{"compound": "FeCo₃Au₃", "space_group": "No. 8", "method": "DFT (PBEsol)", "net spin moment [μB per atom]": 1.1}